Computed values

When Ba3TaF11 (Cmc21) is calculated with r2SCAN+rVV10, the V/N is 15.2 Å^3/atom.
When BaLa2SnOSe (P4/nmm) is calculated with r2SCAN+rVV10, the specific surface energy of the easiest face in its most favourable termination is 0.42 J/m^2 and the Φ (lowest-energy face, lowest-energy termination) is 2.56 eV.
We ran r2SCAN on Y2CoOs3Si4 (P4mm) and found that its E_f is -0.65 eV per atom.
We ran r2SCAN on Fe6Al7 (R-3m) and found that its B0 is 128 GPa.
When Gd4Bi2O9 (P-3m1) is calculated with r2SCAN, the V/N is 14.6 Å^3/atom.
When the (01-12) surface of MnAg3In2 (P-3m1) is calculated with r2SCAN, the work function is 4.27 eV.
We ran a learned potential, on a structure that the potential relaxed and DFT didn't on Ca2RhSb (Fm-3m) and found that its volume of the MLFF-optimized structure without DFT optimization is 23.24 Å^3/atom, its MLIP formation energy (MLIP-relaxed structure, no DFT relaxation) is -0.530 eV per atom and its MLP-predicted formation energy with respect to competing phases for a structure relaxed by the MLP only, without DFT is 323 meV atom⁻¹.
Experimentally, PbO (phase not stated) has a formation enthalpy of -52.1 kcal/mol (298 K). We ran HSE06 on PbO (I41/a) and found that its E_f is -1.01 eV per atom.